Compound & Case & Functional & Result \\
\hline
first TS on the Sn–O cleavage pathway for F⁻ attack on the SnO₂ model cluster Sn(OH)₃-OSn(OH)₃ in aqueous solution & 6 further explicit waters, etchant at 1 mol/L, a path on which the metal first binds the new group; at this point: Sn-F forms and H transfer & B3LYP-D4/C-PCM & Sn(central)–O(leaving) bond length 2.096 Å; imaginary frequency magnitude 115 cm^-1; length of the forming Sn–F bond 2.944 Å; angle between the incoming and leaving groups at the reaction center 83 deg \\
aqueous Sn(OH)3-OIn(OH)2(H2O) & before any attack on the bond shown by the dash & B3LYP-D4/C-PCM & Sn(central)–O(leaving) bond length 1.942 Å \\